crystal  space group  case  functional  remark  result
NH2/NH-terminated a-Si3N4, reconstructed, then dosed with HCl at 0.9 nm⁻²  -  recoil ejection of SiCl from the surface, kick along the outward normal to the group SiCl as a whole, which has 3 Si-N bonds to the surface and whose Si lies 2.31 Å below the highest atom, 1.16 nm² cell at 0 K  DFT-r2SCAN  not checked against measurements; a learned potential made the glass  neutral SiCl removal energy at frozen geometry 12.19 eV
indium gallium oxide (amorphous, 1 In per 2 Ga)  -  In atom (neighbours O at 2.10, 2.10, 2.20, 2.21, 2.26 and 2.34 Å; nearest metal Ga at 3.08 Å; 4.64 Å from the defect) at an O vacancy holding one H (charge 0; as H on metal; the missing O was bonded to 1 In and 2 Ga; nearest metals Ga at 1.7 Å, In at 2.1 Å, Ga at 2.4 Å, In at 3.0 Å and Ga at 3.6 Å)  LAK on r²SCAN geometries  a learned potential made the glass; it may ionize in a larger cell; this form is never the stable one in HSE06  N_s↑ − N_s↓ in the atom's PAW sphere 0.003 electrons; l = 1 projected spin population in the atom's PAW augmentation sphere 0.001 electrons; d-orbital spin population in the atom's PAW sphere 0.001 electrons
alpha-Al2O3  R-3c  C on Al's site next to Mg on Al's site, charge +1, spin 1/2, about C1 symmetry, nucleus: Al with 6 O at 1.82 to 1.99 Å, 1.82 Å from the atom with the most spin  DFT-HSE06  the isotropic part lacks core polarization  aluminum-27 A-tensor principal value closest to zero -24.8 MHz; aluminum-27 A-tensor principal value ranked second by magnitude -28.5 MHz; principal ²⁷Al hyperfine coupling of largest magnitude -29.4 MHz
rhombohedral ZnInGaO4  R3m, no. 160  Nb at the In position (Nb_{In}), ordered model, charge +2, no free-carrier scattering, 1e20 defects/cm³  HSE06 (partly with r²SCAN force constants) + T-matrix and Boltzmann transport  the same calculation in r2SCAN missed its lab check on dopants that give free carriers; the defect's scattering is probably a little low; the change in the bonds probably reaches beyond the atoms calculated; the real, disordered material conducts heat much less well  defect contribution to the mean phonon scattering rate at 1 THz 0.39 ns⁻¹; defect contribution to the mean phonon scattering rate at 1.5 THz 2.9 ns⁻¹
monoclinic HfO2  P21/c  Sr on Hf's site next to Zr on Hf's site, charge -1, spin 1/2, about C1 symmetry, nucleus: Zr with 7 O at 1.94 to 2.29 Å, part of the defect, 3.84 Å from the atom with the most spin  DFT-HSE06  -  ⁹¹Zr quadrupole coupling constant C_Q 37.0 MHz; EFG asymmetry (V_xx − V_yy)/V_zz 0.72; net unpaired spin inside the atomic Voronoi polyhedron 0.000 electrons
bilayer of GaSe-type GaInS2 (S-Ga-In-S from the bottom) on SnS2 midway between AbC AbbA and AbC BccB stacking  -  sites lettered from the bottom, anions in capitals, strained to a common lattice  optB86b-vdW  not checked against measurements  energy relative to AbC AbbA stacking 19.09 meV per unit cell; vdW gap d_vdW (atomic plane to atomic plane) 3.138 Å; ΔV (top vacuum − bottom vacuum) -317.8 mV
protonolysis reaction WBr3F2(g) + HF(g) → WBr2F3(g) + HBr(g)  -  -  transition-state theory with Eckart tunneling on CCSD(T)//ωB97X-D3(BJ)  the same calculation in ωB97M-V missed its lab check on rates; overstated, as the saddle lies below the reactants; strong spin-orbit coupling is left out; its basis overbinds saddles with such heavy atoms, so the barrier is probably too low  log₁₀ of the rate coefficient in cm³ molecule⁻¹ s⁻¹ at 100 °C in the high-pressure limit -12.2; log₁₀ of the rate coefficient in cm³ molecule⁻¹ s⁻¹ at 200 °C in the high-pressure limit -12.4; log₁₀ of the rate coefficient in cm³ molecule⁻¹ s⁻¹ at 300 °C in the high-pressure limit -12.5; log₁₀ of the rate coefficient in cm³ molecule⁻¹ s⁻¹ at 400 °C in the high-pressure limit -12.6
complex of Mo(N(CH3)2)3(HCOO) with HN(CH3)2 formed in the gas-phase protolysis of Mo(N(CH3)2)4 by HCOOH  -  singlet  ωB97X-D3(BJ)  -  relative entropy at 298 K and 1 bar (vs. separated reactants) -181.9 J/(mol K); total Hirshfeld charge of the reactant 1 fragment 0.23 e
hydroxylated β-Ga2O3(010) bearing 5.8 terminal and 5.8 bridging OH groups per nm²  -  reaction O-H* + SiCl4 → O-SiCl3* + HCl (first ligand exchange), 1.37 nm² cell  r²SCAN+rVV10  this method missed its lab check on barriers; a higher saddle may lie on the way  transition-state energy relative to the separated reactants -0.35 eV; reverse barrier from an intermediate 1.07 eV
BAs:Ge (F-43m, [Ge] = 1.1×10²¹ cm⁻³, 3.12% of the As sublattice)  -  periodic array of neutral dopants, at the undoped r2SCAN lattice, no spin-orbit coupling  LAK on r²SCAN geometries  not checked against measurements  free holes per dopant 1
am-In2O3  -  O atom (bonded to 4 In at 2.12 to 2.38 Å), defect-free, quenched sample 5  r²SCAN with semicore states  such values missed their lab check; a learned potential made the glass  C_Q(¹⁷O) -1.98 MHz
monoclinic ZrO2  P21/c  Ti on Zr's site next to interstitial O, charge -2, atom: Zr with 8 O at 2.07 to 2.40 Å, 2.1 Å from the defect  r²SCAN ΔSCF  such values missed their lab check, which had only other elements  Zr 3d core-level binding energy shift from the defect-free crystal -0.58 eV; initial-state term of ΔE_B(Zr 3d) (defective minus perfect crystal) -0.48 eV; final-state term of the Zr 3d CLS (referenced to the defect-free bulk) -0.10 eV
Zr2Al2O7 in non-crystalline form  -  reaction Zr-O + HCl → Zr-Cl + H-O of one molecule with one Zr-O bond, at one 2.18 Å bond picked as typical, with the attacked Zr bonded to 7 O, and the leaving O to 1 Al and 3 Zr at angles of 99°, 99° and 131° to the bond  r²SCAN+rVV10  this method missed its lab check on reaction energies; a learned potential made the glass; other bonds change too; the search is unsure in glasses with a metal; the molecule falls apart with no barrier; the attacked bond doesn't fully break; includes a lasting rearrangement of the glass  ΔG of reaction at 25 °C, 1 bar per gas 2.68 eV; ΔG of reaction at 400 °C, 1 bar per gas 3.31 eV; ΔG of reaction at 900 °C, 1 bar per gas 4.13 eV
α-cristobalite SiO2(101) with 4.9 single silanols per nm²  -  reaction Mg-O-H* + ZnEt2 → Mg-O-ZnEt* + C2H6 (next cycle's ligand exchange; following O-H* + MgCp2 → O-Mg(C5H5)* + CpH and then O-Mg(C5H5)* + H2O → O-Mg(OH)* + CpH; the grafted Mg is bonded to two O and one OH of the surface), 1.63 nm² cell  transition-state theory on r²SCAN+rVV10  this method missed its lab check on barriers; other bonds change too; the starting surface has a lower form  log10 k for the surface reaction of the adsorbed reactant (k in s⁻¹, 100 °C) 11.1; log10 k for the surface reaction of the adsorbed reactant (k in s⁻¹, 200 °C) 11.4; log10 k for the surface reaction of the adsorbed reactant (k in s⁻¹, 300 °C) 11.6; log10 k for the surface reaction of the adsorbed reactant (k in s⁻¹, 400 °C) 11.8
clean GaN(10-10) slab  -  surface N atom (bonded to 3 Ga, and to S of the adsorbate; 0.1 Å above the adsorbate-free surface's top heavy atom) beside reacted SF6 (split into F3S (on N), F (on N) and 2 × F (on Ga)), coverage 1.01 per nm²  HSE06 ΔSCF on r²SCAN+rVV10 geometries  its lab check passed, but had no case like this; other products may be lower  BE(N 1s) relative to E_vac of the surface prior to adsorption (single-line experimental calibration) 402.47 eV; ΔBE(N 1s) vs. the substrate peak 0.68 eV
gas-phase protolysis TiCpCl2F + HF → TiCpClF2 + HCl  -  -  transition-state theory with Eckart tunneling on PW6B95-D3(BJ)//ωB97X-D3(BJ)  the same calculation in ωB97M-V missed its lab check on rates  log₁₀ of the rate coefficient in cm³ molecule⁻¹ s⁻¹ at 100 °C in the high-pressure limit -17.8; log₁₀ of the rate coefficient in cm³ molecule⁻¹ s⁻¹ at 200 °C in the high-pressure limit -16.9; log₁₀ of the rate coefficient in cm³ molecule⁻¹ s⁻¹ at 300 °C in the high-pressure limit -16.3; log₁₀ of the rate coefficient in cm³ molecule⁻¹ s⁻¹ at 400 °C in the high-pressure limit -15.9